compound & space group & system & method & ¹⁷O principal hyperfine coupling constant (smallest in magnitude) [MHz] & oxygen-17 hyperfine interaction tensor eigenvalue with the middle absolute value [MHz] & largest-magnitude principal value of the ¹⁷O hyperfine tensor [MHz] & core-polarization contribution to the ¹⁷O isotropic hyperfine coupling constant [MHz] \\
\hline
monoclinic HfO2 & P21/c & La on Hf's site next to interstitial Li, charge +2, spin 1, about C1 symmetry, nucleus: O with 1 Li at 2.03 Å, 2 Hf at 2.08 to 2.30 Å, 1 O at 2.22 Å and 1 La at 2.38 Å, with the most spin & HSE06 & 8.07 & 8.19 & -119 & 36.2 \\
m-zirconia & - & Si–Nb defect pair (Si_Zr–Nb_Zr), charge 0, spin 1/2, about C1 symmetry, nucleus: O with 1 Nb at 2.00 Å and 2 Zr at 2.11 to 2.19 Å, 2.0 Å from the atom with the most spin & HSE06 & -5.52 & 6.70 & 9.44 & 1.27 \\